Simulation summary

With RPBE ΔSCF on r2SCAN+rVV10 geometries, we obtain for a surface Ru atom (bonded to H and 9 Ru, and to C of the adsorbate; 0.1 Å above the adsorbate-free surface's top heavy atom) beside reacted MeCHO (split into C2H3O (on Ru) and H (on Ru)) on bare Ru(0001) (coverage 0.99 per nm²) (remark: other products may be lower) a core-level Ru 3d5/2 binding energy (from the Fermi level, calibrated to one measured line) of 279.80 eV and a core-level Ru 3d5/2 binding-energy shift (relative to the substrate's own line) of -0.19 eV.